Crystal & Case & Method & Remark & Isotropic ⁶⁹Ga hyperfine coupling a [MHz] & Axial ⁶⁹Ga hyperfine coupling b (A∥ = a + 2b) [MHz] \\
\hline
wurtzite gallium nitride & Ga-site Cu, charge -1, spin 1/2, about Cs symmetry, nucleus: Ga with 4 N at 1.92 to 1.97 Å, 3.14 Å from the atom with the most spin & PBEsol on HSE06 geometries & not a gapped ground state in this method; the isotropic part lacks core polarization & -20.6 & 1.21 \\